Calculated properties

Crystal	Space group	Method	Result
Ag2Nb3TeSe6	Amm2, orthorhombic	r2SCAN	interband part of Im ε(ω) at a photon energy of 0.5 eV 1.9; interband part of Im ε(ω) at a photon energy of 0.75 eV 0.34; interband part of Im ε(ω) at a photon energy of 1 eV 0.50; interband part of Im ε(ω) at a photon energy of 1.25 eV 3.5; interband part of Im ε(ω) at a photon energy of 1.5 eV 9.2; interband part of Im ε(ω) at a photon energy of 2 eV 9.6
TiW3N4	Pm-3m, cubic	r2SCAN	interband part of Im ε(ω) at a photon energy of 3 eV 3.4; interband part of Im ε(ω) at a photon energy of 5 eV 4.1
Sr2CuAu6Al	C2/m, monoclinic	r2SCAN	interband part of Im ε(ω) at a photon energy of 3 eV 6.8; interband part of Im ε(ω) at a photon energy of 5 eV 4.2
NbNi6Al	P-6m2	r2SCAN	interband part of Im ε(ω) at a photon energy of 3 eV 22; interband part of Im ε(ω) at a photon energy of 5 eV 8.0
HfCu6Al6	Immm, orthorhombic	r2SCAN	interband part of Im ε(ω) at a photon energy of 0.5 eV 70; interband part of Im ε(ω) at a photon energy of 0.75 eV 40; interband part of Im ε(ω) at a photon energy of 1 eV 30; interband part of Im ε(ω) at a photon energy of 1.25 eV 27; interband part of Im ε(ω) at a photon energy of 1.5 eV 27; interband part of Im ε(ω) at a photon energy of 2 eV 21
Y4Ir2In5	P2/m, monoclinic	r2SCAN	interband part of Im ε(ω) at a photon energy of 3 eV 11; interband part of Im ε(ω) at a photon energy of 5 eV 7.4
Heusler Co2NbSn	-	r2SCAN	interband part of Im ε(ω) at a photon energy of 3 eV 23; interband part of Im ε(ω) at a photon energy of 5 eV 11
La4RuAu3	Pm, monoclinic	r2SCAN	interband part of Im ε(ω) at a photon energy of 0.5 eV 74; interband part of Im ε(ω) at a photon energy of 0.75 eV 52; interband part of Im ε(ω) at a photon energy of 1 eV 35; interband part of Im ε(ω) at a photon energy of 1.25 eV 28; interband part of Im ε(ω) at a photon energy of 1.5 eV 23; interband part of Im ε(ω) at a photon energy of 2 eV 16
LaSc5Al3	P63/mcm	r2SCAN	interband part of Im ε(ω) at a photon energy of 0.5 eV 58; interband part of Im ε(ω) at a photon energy of 0.75 eV 41; interband part of Im ε(ω) at a photon energy of 1 eV 36; interband part of Im ε(ω) at a photon energy of 1.25 eV 28; interband part of Im ε(ω) at a photon energy of 1.5 eV 23; interband part of Im ε(ω) at a photon energy of 2 eV 15
Mg2Au5Al	Pbam	r2SCAN	interband part of Im ε(ω) at a photon energy of 3 eV 6.2; interband part of Im ε(ω) at a photon energy of 5 eV 3.5
CaSc3Pd4	P4/mmm	r2SCAN	interband part of Im ε(ω) at a photon energy of 3 eV 4.8; interband part of Im ε(ω) at a photon energy of 5 eV 12
GdAu2	I4/mmm, tetragonal	r2SCAN	interband part of Im ε(ω) at a photon energy of 0.5 eV 20; interband part of Im ε(ω) at a photon energy of 0.75 eV 14; interband part of Im ε(ω) at a photon energy of 1 eV 15; interband part of Im ε(ω) at a photon energy of 1.25 eV 21; interband part of Im ε(ω) at a photon energy of 1.5 eV 23; interband part of Im ε(ω) at a photon energy of 2 eV 14
Zr2Zn2InAl	P-6m2	r2SCAN	interband part of Im ε(ω) at a photon energy of 3 eV 15; interband part of Im ε(ω) at a photon energy of 5 eV 9.8
La4Ni3Ir	Pmm2, orthorhombic	r2SCAN	interband part of Im ε(ω) at a photon energy of 0.5 eV 42; interband part of Im ε(ω) at a photon energy of 0.75 eV 26; interband part of Im ε(ω) at a photon energy of 1 eV 24; interband part of Im ε(ω) at a photon energy of 1.25 eV 25; interband part of Im ε(ω) at a photon energy of 1.5 eV 26; interband part of Im ε(ω) at a photon energy of 2 eV 24
Ca2ZrPt4Ga3	P-4m2	r2SCAN	interband part of Im ε(ω) at a photon energy of 0.5 eV 72; interband part of Im ε(ω) at a photon energy of 0.75 eV 61; interband part of Im ε(ω) at a photon energy of 1 eV 32; interband part of Im ε(ω) at a photon energy of 1.25 eV 26; interband part of Im ε(ω) at a photon energy of 1.5 eV 29; interband part of Im ε(ω) at a photon energy of 2 eV 16
Ba2MgPd3Sb4	P-4m2	r2SCAN+rVV10	interband part of Im ε(ω) at a photon energy of 3 eV 10; interband part of Im ε(ω) at a photon energy of 5 eV 7.6
YAl3Ge3	R-3, rhombohedral	r2SCAN	interband part of Im ε(ω) at a photon energy of 0.5 eV 1.6; interband part of Im ε(ω) at a photon energy of 0.75 eV 1.3; interband part of Im ε(ω) at a photon energy of 1 eV 5.8; interband part of Im ε(ω) at a photon energy of 1.25 eV 11; interband part of Im ε(ω) at a photon energy of 1.5 eV 19; interband part of Im ε(ω) at a photon energy of 2 eV 14
Ca2Pd	Pnma, orthorhombic	r2SCAN	interband part of Im ε(ω) at a photon energy of 3 eV 5.7; interband part of Im ε(ω) at a photon energy of 5 eV 4.4
Mg4PdIn	I4/mcm, tetragonal	r2SCAN	interband part of Im ε(ω) at a photon energy of 0.5 eV 62; interband part of Im ε(ω) at a photon energy of 0.75 eV 44; interband part of Im ε(ω) at a photon energy of 1 eV 55; interband part of Im ε(ω) at a photon energy of 1.25 eV 38; interband part of Im ε(ω) at a photon energy of 1.5 eV 35; interband part of Im ε(ω) at a photon energy of 2 eV 11
BaRuIrP2	I-4m2, tetragonal	r2SCAN	interband part of Im ε(ω) at a photon energy of 3 eV 11; interband part of Im ε(ω) at a photon energy of 5 eV 7.0
Zr2ZnGa2	Fdd2	r2SCAN	interband part of Im ε(ω) at a photon energy of 3 eV 13; interband part of Im ε(ω) at a photon energy of 5 eV 13
Zr5Ga2Si2	Cmce	r2SCAN	interband part of Im ε(ω) at a photon energy of 0.5 eV 45; interband part of Im ε(ω) at a photon energy of 0.75 eV 41; interband part of Im ε(ω) at a photon energy of 1 eV 26; interband part of Im ε(ω) at a photon energy of 1.25 eV 25; interband part of Im ε(ω) at a photon energy of 1.5 eV 24; interband part of Im ε(ω) at a photon energy of 2 eV 20
CaMg6Ni6	Immm	r2SCAN	interband part of Im ε(ω) at a photon energy of 3 eV 16; interband part of Im ε(ω) at a photon energy of 5 eV 3.5
BaPd4SbAs2	P4/mmm, tetragonal	r2SCAN	interband part of Im ε(ω) at a photon energy of 3 eV 7.4; interband part of Im ε(ω) at a photon energy of 5 eV 6.5